DFT results

1. rhombohedral NiPd in R-3m: PET-OMat-S (machine-learned potential) energy of formation 0.05 eV/atom
2. trigonal CoNiCu in P3m1: r²SCAN (remark: doubtful: it includes the strain energy of another functional's geometry) energy of formation 0.06 eV/atom
3. cubic Na3SbTe4 in Pm-3m: rSCAN (remark: doubtful: it includes the strain energy of another functional's geometry) energy of formation -0.26 eV/atom
4. tetragonal BaPd2PSb in P4mm: MACE-MPA-0 (machine-learned potential) energy of formation -0.76 eV/atom
5. monoclinic Ga4PAs2Sb in Cm: rSCAN (remark: doubtful: it includes the strain energy of another functional's geometry) energy of formation -0.38 eV/atom
6. BaSO3 in P21/m: TPSS (remark: doubtful: it includes the strain energy of another functional's geometry) energy of formation -2.18 eV/atom; vs expt.: formation enthalpy = -282.6 kcal/mol (298 K)
7. beta-GaSe in P63/mmc: PET-OMAD-S+D3(BJ) (machine-learned potential) energy of formation -0.52 eV/atom; vs expt.: GaSe (phase not stated): formation enthalpy = -146.4 kJ/mol (298 K)
8. rhombohedral Pb2ZrTiO6 in R3m: BLYP energy of formation -2.54 eV/atom
9. trigonal RbTlSnF6 in P3m1: MS2 (remark: doubtful: it includes the strain energy of another functional's geometry) energy of formation -2.42 eV/atom
10. Sc6RhTe2 in P-62m: GGA-PBEsol energy of formation -0.83 eV/atom
11. pyrophanite (MnTiO3) in R-3: GGA-PBEsol (remark: doubtful: it includes the strain energy of another functional's geometry) energy of formation -2.40 eV/atom; vs expt.: formation enthalpy = -1358.6 kJ/mol (pyrophanite, 298.15 K)
12. PbLaNi2S6 in Fm-3m: GGA-PBE energy of formation -0.57 eV/atom
13. tetragonal Ge5Sn in I-4m2: GGA-PBE energy of formation 0.03 eV/atom
14. orthorhombic In2GaAsSb2 in Pmn21: GGA-PBEsol energy of formation -0.12 eV/atom
15. rhombohedral LiHNb2O6 in R3: WC energy of formation -2.33 eV/atom
16. cubic MgSiNi3 in Pm-3m: SevenNet-l3i5 (machine-learned potential) energy of formation -0.05 eV/atom
17. cubic B4N3P in P-43m: GGA-PBEsol energy of formation -0.63 eV/atom
18. InScO3 in C2/m: GGA-PBE (remark: doubtful: it includes the strain energy of another functional's geometry) energy of formation -2.47 eV/atom
19. trigonal In2ScAlAs4 in P3m1: GGA-PBEsol energy of formation -0.38 eV/atom
20. VMnB in Fmmm: PET-OMat-S (machine-learned potential) energy of formation -0.48 eV/atom
21. tetragonal AlSb in I-4m2: GGA-PBEsol energy of formation 0.05 eV/atom; vs expt.: AlSb (sphalerite, F-43m): formation enthalpy = -12.44 kcal/mol (298 K, extrapolated from 800 K with constant ΔCp, solid-electrolyte emf)
22. trigonal LiBSe2 in P3m1: LDA energy of formation -0.32 eV/atom
23. CaMgSn2 in P4/mmm: PET-OMat-S (machine-learned potential) energy of formation -0.41 eV/atom
24. CuMnO3 in R-3: PBE+U energy of formation -1.43 eV/atom